Simulation summary

Crystal	Case	Theory	Remark	Increase in Gibbs energy at 25 °C across the pair of points setting the barrier in ωB97M-V [kJ mol⁻¹]
aqueous GeH2(OH)-TeGeH3 + OH⁻ reaction (Ge–Te cleavage, GeTe cluster model)	with 3 extra water molecules treated explicitly, 1 mol L⁻¹ etchant, direct pathway involving no adduct	B3LYP-D4/C-PCM	this method missed its lab check	50.5
aqueous oxidation of the Si-Si bond of SiH2(OH)-SiH2CH3 (a cluster model of carbon-doped silicon) by HO2⁻	microsolvated by 3 additional H2O, c(etchant) = 1 mol/L, oxidation in multiple steps	B3LYP-D4/C-PCM	this method missed its lab check	44.7
the aqueous cleavage of the Si-O bond of Si(OH)F2-OSiH3 (a cluster model of SiO2) by water (helped by H3PO4)	3 further explicit waters, etchant at 1 mol/L, associative path	B3LYP-D4/C-PCM	this method missed its lab check	54.7
aqueous-phase attack of the OH⁻ ion that cleaves the Si–N bond of Si(NH2)F2-NHSiH3 (a cluster representing silicon nitride)	with 3 extra explicit water molecules and 1 M etchant, via an associative route	B3LYP-D4/C-PCM	this method missed its lab check; ωB97M-V's Si-N barriers are far below those from measured etch rates	48.8
cleavage of the In–P bond by HF in water for the In(OH)2(H2O)-PH2 cluster model of InP	no further explicit waters, etchant at 1 mol/L, a path on which the metal first binds the new group	B3LYP-D4/C-PCM	this method missed its lab check; the metal has fewer neighbors than in many solids, so may react far more easily than its film; the metal may hold too few waters; ωB97M-V's barriers on metals are below measured ones	98.8
the aqueous cleavage of the Si-O bond of Si(OSiH3)(OH)2-OSiH3 (a cluster model of SiO2) by HCl	3 further explicit waters, etchant at 1 mol/L, its parts already together, associative path	B3LYP-D4/C-PCM	this method missed its lab check	96.3
Ge–Si bond cleavage by aqueous HF2⁻ in Ge(OSiH3)2(SiH3)-SiH3 (a cluster model of SiGe beneath its native oxide)	with 3 extra explicit water molecules and 1 M etchant, via an associative route	B3LYP-D4/C-PCM	this method missed its lab check; rough, as its top isn't a saddle; ωB97M-V's barriers for Ge and SiGe are far above those from measured etch rates	163.9
cleavage of the Si–Ge bond by NH3 in water for the Si(GeH3)(OH)2-GeH3 cluster model of SiGe	with 3 extra explicit water molecules and 1 M etchant, via an associative route	B3LYP-D4/C-PCM	this method missed its lab check; ωB97M-V's barriers for Ge and SiGe are far above those from measured etch rates	63.2
reaction of the SiGe oxide model cluster SiF3-OGe(OH)3 with HF and H3O⁺ in water that breaks the Si–O bond	3 additional explicit water molecules, 1 M preassociated etchant, associative pathway	B3LYP-D4/C-PCM	this method missed its lab check	22.8
Si–N bond-breaking reaction between H3PO4 and Si(NH2)2F-NHSiH3 (silicon nitride in the cluster approximation) under aqueous conditions	no further explicit waters, etchant at 1 mol/L, associative path	B3LYP-D4/C-PCM	this method missed its lab check; probably overstates the barrier, as another protonated group would leave first; ωB97M-V's Si-N barriers are far below those from measured etch rates	50.6
the aqueous cleavage of the Si-C bond of Si(NH2)3-CH2SiH3 (a cluster model of SiCN) by HF	3 further explicit waters, etchant at 1 mol/L, associative path	B3LYP-D4/C-PCM	this method missed its lab check; probably overstates the barrier, as another protonated group would leave first	151.4
Si–Si bond cleavage in the silicon cluster model Si(OH)3-SiH3 by two HF molecules in aqueous solution	3 additional explicit water molecules, 1 M preassociated etchant, associative pathway	B3LYP-D4/C-PCM	this method missed its lab check	97.0